Task: estimate the PBEsol result for rutile hafnium(IV) oxide in P42/mnm, No. 136.
Answer: ΔE relative to Pbca 45.11 meV per atom

Task: estimate the PBEsol result for WO3 (tungstia) in Pm-3m, No. 221 (remark: doubtful: it includes the strain energy of another functional's geometry).
Answer: ΔE relative to Pbca 33.34 meV per atom